## reaction Ti(N(CH3)2)(NH2)* → Ti(N(CH3)2)(NH)* + H* on N/Ti-terminated TiN(100)
rev-vdW-DF2 results
remark: the barrier may be too low, as DFT didn't follow the whole path
length of the breaking N-H bond in the transition state: 1.44 Å
magnitude of the TS imaginary frequency with the slab atoms held fixed: 1228 cm-1
q_Bader(ads) at the TS: -0.22 e
ΔE_ZPE‡ for the forward reaction: -0.15 eV

## dissociation of Ta(NH)Br3* into TaNBr3* and H* on N-terminated ε-TaN(10-11)
rev-vdW-DF2 results
length of the breaking N-H bond in the transition state: 1.36 Å
magnitude of the TS imaginary frequency with the slab atoms held fixed: 1329 cm-1
q_Bader(ads) at the TS: -1.00 e
ΔE_ZPE‡ for the forward reaction: -0.17 eV

## bond cleavage in CHNH2* yielding CHNH* and H* on the Mo/N-terminated (001) facet of β-phase Mo2N
rev-vdW-DF2 results
length of the breaking N-H bond in the transition state: 1.39 Å
magnitude of the TS imaginary frequency with the slab atoms held fixed: 1190 cm-1
q_Bader(ads) at the TS: -0.86 e
ΔE_ZPE‡ for the forward reaction: -0.17 eV

## N2H4* → NH2NH* + H* on Ru(10-15)
rev-vdW-DF2 results
length of the breaking N-H bond in the transition state: 1.53 Å
magnitude of the TS imaginary frequency with the slab atoms held fixed: 1205 cm-1
q_Bader(ads) at the TS: -0.18 e
ΔE_ZPE‡ for the forward reaction: -0.24 eV

## the reaction N2H4* + I* → NH2NH* + HI* on Mo(111)
rev-vdW-DF2 results
length of the breaking N-H bond in the transition state: 3.00 Å
hydrogen-iodine distance in the activated complex (bond being formed): 1.73 Å
magnitude of the TS imaginary frequency with the slab atoms held fixed: 67 cm-1
q_Bader(ads) at the TS: -0.54 e
ΔE_ZPE‡ for the forward reaction: -0.23 eV

## the reaction Hf(N(CH3)2)2(NH)* → Hf(N(CH3)2)2N* + H* on Hf/N-terminated HfN(100)
rev-vdW-DF2 results
length of the breaking N-H bond in the transition state: 1.52 Å
magnitude of the TS imaginary frequency with the slab atoms held fixed: 1335 cm-1
q_Bader(ads) at the TS: -1.01 e
ΔE_ZPE‡ for the forward reaction: -0.12 eV

## dissociation of adsorbed NH3 to adsorbed NH2 and H on Ir(111) with 3.1 preadsorbed acetylacetonate ligands per nm², 1.61 nm² cell, acac: acetylacetonate
rev-vdW-DF2 results
remark: the layer has a lower arrangement that the search missed; the layer rearranges into a lower form than its reference; the search may have missed a lower arrangement of the layer
length of the breaking N-H bond in the transition state: 1.58 Å
magnitude of the TS imaginary frequency with the slab atoms held fixed: 985 cm-1
q_Bader(ads) at the TS: -0.10 e
ΔE_ZPE‡ for the forward reaction: -0.25 eV

## CH3C(CH2)NH* → CH3C(CH2)N* + H* on Ni/Si-terminated NiSi(111)
rev-vdW-DF2 results
length of the breaking N-H bond in the transition state: 1.65 Å
magnitude of the TS imaginary frequency with the slab atoms held fixed: 808 cm-1
q_Bader(ads) at the TS: -2.18 e
ΔE_ZPE‡ for the forward reaction: -0.21 eV

## CH2C(CH2)NH2_ad → CH2C(CH2)NH_ad + H_ad on δ-Ni2Si (100) (Ni-terminated, axes b < a < c)
rev-vdW-DF2 results
length of the breaking N-H bond in the transition state: 1.53 Å
magnitude of the TS imaginary frequency with the slab atoms held fixed: 1162 cm-1
q_Bader(ads) at the TS: -0.39 e
ΔE_ZPE‡ for the forward reaction: -0.23 eV